Simulation summary

DFT (PBEsol) run on Ge2ZrTiO6 (P4/mmm) finished: calculated electronic band gap = 1.07 eV
DFT (LDA) run on CdZnS2 (P3m1), 12% unlike-species pairs, P3m1 ordering finished: configurational energy relative to the ordered P3m1 structure containing 25% unlike pairs = -0.451 meV/atom
HSEsol run on wurtzite GaN (P63mc) finished: calculated E_g (direct) = 3.196 eV [observed: band gap = 3.42 eV (wurtzite)]
PET-OMat-S+D3(BJ) (machine-learned potential) run on Cd6ZnSTe6 (Cm) (remark: without LO-TO splitting) finished: highest Γ-point phonon frequency = 261 cm⁻¹
DFT (r2SCAN) run on Cs2V2Bi2O7 (Imm2) finished: largest atomic spin magnetic moment = 1.790 μB
DFT (PBE) run on rock-salt ZnO (Fm-3m) finished: Hill-averaged Poisson ratio = 0.336, polycrystalline longitudinal sound velocity = 6.081 km/s, polycrystalline transverse sound velocity = 3.023 km/s, elastic-constant Debye temperature T_D = 465.1 K [observed: ZnO (P63mc): Debye temperature = 419 K (298 K, from elastic constants, sound velocities); ZnO (wurtzite, P63mc): Poisson's ratio = 0.353 (single crystal, average computed from measured stiffnesses); ZnO (zincite, P63mc): longitudinal speed of sound = 6.4 km/s, transverse speed of sound = 2.95 km/s]
PBE+D3(BJ) run on ZrSe2 (P-3m1) finished: K_0 = 36 GPa
DFT (PBEsol) run on GeSi2 (I4/mmm) finished: theoretical density = 4.490 g/cm^3, mean nearest-neighbour (NN) spacing = 2.657 angstrom, length of lattice vector a = 3.252 angstrom, unit-cell parameter c = 9.009 angstrom, Ge-site bond length averaged over the 14 nearest neighbours = 2.959 angstrom
DFT (PBE) run on Ga2Al2NAs3 (R3m) finished: theoretical density = 4.355 g/cm^3, mean nearest-neighbour (NN) spacing = 2.288 angstrom, length of lattice vector a = 3.873 angstrom, unit-cell parameter c = 38.05 angstrom, N-site bond length averaged over the 4 nearest neighbours = 2.210 angstrom
PBE+D3(BJ) run on WReS2Se2 (P-6m2) finished: length of lattice vector a = 3.269 angstrom, unit-cell parameter c = 12.18 angstrom, theoretical density = 8.721 g/cm^3, mean nearest-neighbour (NN) spacing = 2.462 angstrom
hybrid DFT (HSE06) run on Na2O (P63/mmc) finished: calculated E_g (direct) = 2.893 eV
DFT (PBEsol) run on Zr2NiAuIn (Cmmm) finished: length of lattice vector a = 10.26 angstrom, b-axis lattice constant = 10.60 angstrom, unit-cell parameter c = 3.375 angstrom, theoretical density = 10.00 g/cm^3, mean nearest-neighbour (NN) spacing = 2.668 angstrom